When Ta2PtSe6 in Cc is calculated with r²SCAN+rVV10, the sliding energy barrier is 0.71 meV/Å² and the sliding energy barrier (higher value if there are two interlayer gaps) is 0.71 meV/Å².
When NiAl2Te4 in R-3m is calculated with r²SCAN+rVV10, the sliding energy barrier is 1.31 meV/Å² and the sliding energy barrier (higher value if there are two interlayer gaps) is 1.31 meV/Å².
When ErCl2 (erbium dichloride) in P63/mmc is calculated with vdW-DF-cx, the sliding energy barrier is 0.71 meV/Å² and the sliding energy barrier (higher value if there are two interlayer gaps) is 0.71 meV/Å².
We ran r²SCAN+rVV10 on BaSrPd in R3m and found that its sliding energy barrier is 1.95 meV/Å² and its sliding energy barrier (higher value if there are two interlayer gaps) is 1.95 meV/Å².